Simulation summary

When Mn(i) migration in MoC (molybdenum monocarbide) in P-6m2 is calculated with r²SCAN, the Bader charge of Mn (at the transition state) is 0.20 e, the magnetic moment of Mn (at the transition state) is 0.79 μB, the relaxation volume (at the transition state) is 13.3 Å³, the shortest Mn-C distance (at the transition state) is 1.95 Å and the shortest Mn-Mo distance (at the transition state) is 2.17 Å.